Calculated properties

crystal	case	theory	remark	Y 3d5/2 chemical shift referenced to the substrate's own Y 3d5/2 line [eV]	Y 3d5/2 core-level shift excluding final-state screening, relative to the same line of the substrate [eV]	core-hole screening contribution to the Y 3d5/2 BE shift relative to the substrate signal [eV]
fluorinated bixbyite Y2O3(111) surface (3.1 bridging F/nm²)	surface Y atom (bonded to 3 O and 3 F; 1.3 Å below the surface's top heavy atom)	r²SCAN ΔSCF on r²SCAN+rVV10 geometries	its lab check passed, but had no case like this; less sure for a transition metal in a compound	1.10	0.90	0.20